{"compound": "polar orthorhombic HfO2", "space_group": "Pca21, orthorhombic", "system": "Lu at the Hf position (Lu_Hf), spin-polarized, total moment 1 μB at charge state 0 and 0 μB at charge state -1", "method": "r2SCAN", "remark": "the same atoms are lower as another defect", "mass-weighted atomic displacement between the relaxed 0 and -1 charge states [amu^½ Å]": 2.31, "largest atomic displacement between the 0 and -1 charge states [angstrom]": 0.11}
{"compound": "quartz (SiO2)", "space_group": "P3221, trigonal", "system": "interstitial Na (Na_i), total magnetic moment 1 μB for q = 0 and 0 μB for q = -1, metastable configuration at q = 0", "method": "r2SCAN", "remark": "one charge is never the lowest (negative U)", "mass-weighted atomic displacement between the relaxed 0 and -1 charge states [amu^½ Å]": 8.07, "largest atomic displacement between the 0 and -1 charge states [angstrom]": 0.61}
{"compound": "GaN", "system": "interstitial Mo (Mo_i), spin-polarized, total moment 2 μB at charge state +2 and 1 μB at charge state +1", "method": "HSE06", "mass-weighted atomic displacement between the relaxed +2 and +1 charge states [amu^½ Å]": 5.25, "largest atomic displacement between the +2 and +1 charge states [angstrom]": 0.48}
{"compound": "beta-Si3N4", "space_group": "P63/m", "system": "Ir on Si's site, net spin 1 μB at charge 0 and 2 μB at charge -1", "method": "r2SCAN", "remark": "the spin is unsure", "mass-weighted atomic displacement between the relaxed 0 and -1 charge states [amu^½ Å]": 1.61, "largest atomic displacement between the 0 and -1 charge states [angstrom]": 0.14}
{"compound": "Si", "system": "interstitial H adjacent to a single vacancy (H_i–V_Si), spin-polarized, total moment 1 μB at charge state 0 and 2 μB at charge state -1", "method": "HSE06", "remark": "the spin is unsure", "mass-weighted atomic displacement between the relaxed 0 and -1 charge states [amu^½ Å]": 3.73, "largest atomic displacement between the 0 and -1 charge states [angstrom]": 0.29}
{"compound": "4H-SiC", "space_group": "P63mc", "system": "interstitial N, net spin 1 μB at charge 0 and 0 μB at charge -1, in a metastable form at charge -1", "method": "HISS", "mass-weighted atomic displacement between the relaxed 0 and -1 charge states [amu^½ Å]": 2.13, "largest atomic displacement between the 0 and -1 charge states [angstrom]": 0.37}
{"compound": "alpha-Al2O3", "space_group": "R-3c", "system": "Sb on Al's site, net spin 0 μB at charge 0 and 1 μB at charge -1", "method": "HISS", "mass-weighted atomic displacement between the relaxed 0 and -1 charge states [amu^½ Å]": 4.32, "largest atomic displacement between the 0 and -1 charge states [angstrom]": 0.36}
{"compound": "diamond-cubic Ge", "space_group": "Fd-3m", "system": "Sb on Ge's site next to a vacancy of Ge, net spin 1 μB at charge -2 and 0 μB at charge -3", "method": "HISS", "mass-weighted atomic displacement between the relaxed -2 and -3 charge states [amu^½ Å]": 2.61, "largest atomic displacement between the -2 and -3 charge states [angstrom]": 0.12}
{"compound": "monoclinic InGaZnO4", "space_group": "P2/m, monoclinic", "system": "Au at the Ga position (Au_Ga), ordered cation arrangement, net magnetization 1 μB (q = +1), 0 μB (q = 0)", "method": "DD-r²SCAN", "mass-weighted atomic displacement between the relaxed +1 and 0 charge states [amu^½ Å]": 2.60, "largest atomic displacement between the +1 and 0 charge states [angstrom]": 0.15}
{"compound": "beta-Ga2O3", "system": "N at the O position (N_O), O site, CN = 3 (Ga), d_avg = 1.87 Å, M = 1 μB (q = 0), 0 μB (q = -1), metastable at q = -1", "method": "DD-r²SCAN", "mass-weighted atomic displacement between the relaxed 0 and -1 charge states [amu^½ Å]": 1.99, "largest atomic displacement between the 0 and -1 charge states [angstrom]": 0.18}